Simulation summary

Task: estimate the WC result for CuAuLaCa (Amm2) (same cell size and shape as CaLaPdCu).
Answer: density of electronic states g(E) within roughly 0.2 eV on either side of the Fermi level 0.742 states/eV per atom and average v_F 3.505 10⁵ m/s